Simulation summary

extra O atom at an interstitial site in a stack of monoclinic ZrO2(010) between TiN(001) electrodes, in ZrO2 (monoclinic), d = 9.2 Å from the outer electrode plane at interface 2, 9.2x10^13 cm^-2 by r2SCAN (remark: one site in one model; the defect moves or rebonds away from this site; includes a wider rearrangement of the stack; a lone defect's would differ; only one void was searched; not checked against measurements) => formation energy at the electrode's Fermi level (against O2 molecules) -4.10 eV
H3PO4-mediated Ti–O bond scission in the TiO2 model cluster Ti(OH)3-OTi(OH)3 in water, 3 added explicit waters, c(etchant) = 1 mol/L, via initial addition of the new group to the metal by PBE0-D3(BJ)/SMD//B3LYP-D4 (remark: this method missed its lab check; the change with temperature is unreliable; rough, as its top isn't a saddle; B3LYP-D4 and ωB97M-V disagree, so the saddle may be misplaced; the metal has fewer neighbors than in many solids, so may react far more easily than its film; the metal may hold too few waters; ωB97M-V's barriers on metals are below measured ones; forms with a further bridge, which can be much lower, were left out) => log10 of the Eyring rate per bond in s⁻¹ (80 °C, 1 mol/L of etchant) 7.6, log10 of the Eyring rate per bond in s⁻¹ (160 °C, 1 mol/L of etchant) 8.4
gas-phase dissociation ZnMe2(NCMe)⁻ → ZnMe(NCMe) + CH3⁻, NCMe: acetonitrile by ωB97M-V//ωB97X-D3(BJ) (remark: not checked against measurements; the ion is at best metastable; a dipole-bound anion wouldn't show in this basis) => dissociation energy at 0 K 2.96 eV
amorphous In-Ga-Zn oxide (In:Ga:Zn = 2:2:1), O atom (bonded to 2 In and 2 Ga at 1.95 to 2.42 Å), defect-free, quenched sample 5 by r²SCAN with semicore states (remark: such values missed their lab check; a learned potential made the glass) => quadrupole coupling C_Q of ¹⁷O -2.05 MHz